| compound | space group | system | theory | mean surface energy [J/m²] | mean tensile surface stress averaged over directions [N/m] |
|---|---|---|---|---|---|
| Si2Te3S | Cm | (20-1) surface, ending in Te over S and, on the other side, ending in Te over Te and 2 Si | r2SCAN+rVV10 | 0.14 | 0.0 |
| AgCuHgGeTe4 | I-4 | (101) slab, top layer Ag, then Te and, on the other side, top layer Te, then Ge | r2SCAN+rVV10 | 0.50 | 0.3 |